Simulation summary

DFT-PBEsol gives MgNi$_{4}$Ti$_{3}$ (#166) a formation energy of -0.35 eV/atom.
DFT (r2SCAN) gives BiLa$_{4}$S$_{7}$ (#115) a formation energy of -2.00 eV/atom.
Measurements on SnSe2 (P-3m1) find a formation enthalpy of -124.7 kJ/mol (298 K). r²SCAN+D3(BJ) gives tin diselenide (#194) a formation energy of -0.17 eV/atom.
SevenNet-l3i5+D3(BJ) (machine-learned potential) gives Au$_{2}$K$_{2}$Se$_{4}$Ti (#21) a formation energy of -0.85 eV/atom.
GAM gives TaW7 (Immm) a formation energy of -0.05 eV/atom.
MACE-MPA-0 (machine-learned potential) gives CdO$_{5}$Zn$_{4}$ (#139) a formation energy of -1.33 eV/atom.
MACE-MPA-0 (machine-learned potential) predicts that Mg6Ni2Ag (P-3m1) has a formation energy of -0.08 eV/atom.
WC gives BiPd$_{5}$ (#67) (remark: doubtful: it includes the strain energy of another functional's geometry) a formation energy of -0.19 eV/atom.
DFT-PBEsol gives Ca$_{2}$I$_{2}$MgO$_{2}$ (#12) a formation energy of -2.34 eV/atom.
MACE-MPA-0 (machine-learned potential) gives BaTiAs2O8 (P-3) a formation energy of -2.22 eV/atom.
OFR2 gives F$_{5}$In$_{2}$Pd (#123) (remark: doubtful: it includes the strain energy of another functional's geometry) a formation energy of -1.45 eV/atom.
r²SCAN+rVV10 gives Nb5Ru (P4/mmm) (remark: doubtful: it includes the strain energy of another functional's geometry) a formation energy of -0.14 eV/atom.
BEEF-vdW gives AlGa$_{5}$N$_{3}$P$_{3}$ (#156) a formation energy of -0.27 eV/atom.
MACE-MPA-0 (machine-learned potential) gives Cu$_{2}$RuSc$_{4}$Zn (#166) a formation energy of -0.40 eV/atom.
DFT-PBEsol gives Be$_{2}$Hg$_{3}$Se$_{4}$Te (#160) a formation energy of -0.25 eV/atom.
MACE-MPA-0 (machine-learned potential) gives BaPbS$_{6}$Ta$_{2}$ (#123) a formation energy of -0.99 eV/atom.